Calculated properties

PBEsol on HSE06 geometries gives interstitial O (charge 0; 0.3 Å into the Si from the interface; nearest its centre are O at 0.0 Å, Si at 1.6 Å and Si at 1.6 Å) in a stack of SiO$_{2}$ layer on the (110) surface of silicon (remark: atoms' shifts narrowly missed their lab check; one small model of the interface) an initial-state Si 2p binding-energy shift caused by the defect (mean over 2 atoms 1.6 Å from the defect's centre) of 0.12 eV, an initial-state O 1s binding-energy shift caused by the defect (mean over 2 atoms 2.6 Å from the defect's centre) of -0.07 eV, an initial-state Si 2p binding-energy shift caused by the defect (one atom 3.1 Å from the defect's centre) of -0.19 eV, an initial-state O 1s binding-energy shift caused by the defect (one atom 3.2 Å from the defect's centre) of -0.02 eV, an initial-state Si 2p binding-energy shift caused by the defect (one atom 3.2 Å from the defect's centre) of -0.13 eV and an initial-state Si 2p binding-energy shift caused by the defect (one atom 3.4 Å from the defect's centre, the lower in value of 2 sorts there) of -0.17 eV.